| Crystal | Space group | Functional | Result |
|---|---|---|---|
| tetragonal Ag2 Mn1 Pt5 | No. 139 | r2SCAN meta-GGA | net magnetic moment 0.67 μB/atom |
| orthorhombic F8 Li4 Zr1 | No. 62 | r2SCAN meta-GGA | field gradient Vzz (Zr) -4.55 ×10²¹ V/m²; field gradient's asymmetry (Zr) 0.55; quadrupole coupling size (Zr) 19.4 MHz; highest NQR line (Zr) 5.52 MHz |